Simulation summary

Task: estimate the r2SCAN meta-GGA result for LiPdGaF₆ [P3̄1c] (600 K).
Answer: frequency below which heat is carried (50%) 59 cm-1 and frequency below which heat is carried (90%) 126 cm-1

Q: What does r2SCAN meta-GGA give for SrTaF₇ [P2₁/m] (300 K)?
A: The frequency below which heat is carried (50%) is 51 cm-1 and the frequency below which heat is carried (90%) is 375 cm-1.

Task: estimate the r2SCAN+U result for CoMnAlO4 [P4122] (at 600 K).
Answer: frequency below which heat is carried (50%) 84 cm-1 and frequency below which heat is carried (90%) 159 cm-1

Q: What does r2SCAN meta-GGA give for PdP2O6 [Pmna] (at 300 K)?
A: The frequency below which heat is carried (50%) is 72 cm-1 and the frequency below which heat is carried (90%) is 191 cm-1.

Task: estimate the r2SCAN meta-GGA result for MgHgO₂ [R3̄m] (600 K).
Answer: frequency below which heat is carried (50%) 88 cm-1 and frequency below which heat is carried (90%) 253 cm-1

Task: estimate the r2SCAN meta-GGA result for Sr₆CdHf(BO₃)₆ [R3̄] (300 K).
Answer: frequency below which heat is carried (50%) 45 cm-1 and frequency below which heat is carried (90%) 129 cm-1

Q: What does r2SCAN meta-GGA give for TbBS3 [Pna21] (at 300 K)?
A: The frequency below which heat is carried (50%) is 42 cm-1 and the frequency below which heat is carried (90%) is 80 cm-1.

Task: estimate the r2SCAN meta-GGA result for Mg₆GeO₈ [Fm3̄m] (300 K).
Answer: frequency below which heat is carried (50%) 109 cm-1 and frequency below which heat is carried (90%) 329 cm-1

Q: What does r2SCAN meta-GGA give for SrCa3S4 [Cmmm] (at 600 K)?
A: The frequency below which heat is carried (50%) is 67 cm-1 and the frequency below which heat is carried (90%) is 175 cm-1.

Task: estimate the r2SCAN meta-GGA result for TaMnRuSn [F4̄3m] (600 K).
Answer: frequency below which heat is carried (50%) 94 cm-1 and frequency below which heat is carried (90%) 199 cm-1

Q: What does r2SCAN meta-GGA give for Ba2TaN3 [C2/c] (at 600 K)?
A: The frequency below which heat is carried (50%) is 43 cm-1 and the frequency below which heat is carried (90%) is 694 cm-1.

Q: What does r2SCAN meta-GGA give for BaPt(BO₃)₂ [R3̄] (300 K)?
A: The frequency below which heat is carried (50%) is 55 cm-1 and the frequency below which heat is carried (90%) is 146 cm-1.

Q: What does r2SCAN meta-GGA give for Mg₆SeS₅ [C2/m] (600 K)?
A: The frequency below which heat is carried (50%) is 65 cm-1 and the frequency below which heat is carried (90%) is 209 cm-1.

Q: What does r2SCAN meta-GGA give for Ca₂MnAlSe₅ [Cmc2₁] (300 K)?
A: The frequency below which heat is carried (50%) is 46 cm-1 and the frequency below which heat is carried (90%) is 131 cm-1.

Q: What does r2SCAN meta-GGA give for gamma-Li₃VO₄ (300 K)?
A: The frequency below which heat is carried (50%) is 78 cm-1 and the frequency below which heat is carried (90%) is 185 cm-1.

Task: estimate the r2SCAN meta-GGA result for hexagonal YGaO₃ [P6₃cm] (300 K).
Answer: frequency below which heat is carried (50%) 66 cm-1 and frequency below which heat is carried (90%) 144 cm-1

Q: What does r2SCAN meta-GGA give for Cu₂GaBSe₄ [I4̄] (300 K)?
A: The frequency below which heat is carried (50%) is 37 cm-1 and the frequency below which heat is carried (90%) is 69 cm-1.

Task: estimate the r2SCAN meta-GGA result for Lu5Y3O12 [I212121] (at 300 K).
Answer: frequency below which heat is carried (50%) 51 cm-1 and frequency below which heat is carried (90%) 93 cm-1

Q: What does r2SCAN meta-GGA give for Ti₇NbN₈ [Fm3̄m] (300 K)?
A: The frequency below which heat is carried (50%) is 122 cm-1 and the frequency below which heat is carried (90%) is 199 cm-1.

Task: estimate the r2SCAN+U result for SrFeRuO₆ [P312] (600 K).
Answer: frequency below which heat is carried (50%) 74 cm-1 and frequency below which heat is carried (90%) 229 cm-1

Task: estimate the r2SCAN+U result for Ti₃O₅ [C2/m] (600 K).
Answer: frequency below which heat is carried (50%) 95 cm-1 and frequency below which heat is carried (90%) 352 cm-1

Q: What does r2SCAN meta-GGA give for Cs3Rh2F9 [P63/mmc] (at 300 K)?
A: The frequency below which heat is carried (50%) is 23 cm-1 and the frequency below which heat is carried (90%) is 76 cm-1.

Q: What does r2SCAN meta-GGA give for InAlF6 [R-3] (at 300 K)?
A: The frequency below which heat is carried (50%) is 52 cm-1 and the frequency below which heat is carried (90%) is 171 cm-1.

Task: estimate the r2SCAN meta-GGA result for BaAl₂P₂ [P2₁/c] (600 K).
Answer: frequency below which heat is carried (50%) 37 cm-1 and frequency below which heat is carried (90%) 154 cm-1